Calculated properties

2H-MoSe2, Ar_i
functional: r²SCAN+rVV10
distance from the Ar atom to its nearest neighbour, Se (charge 0): 2.76 Å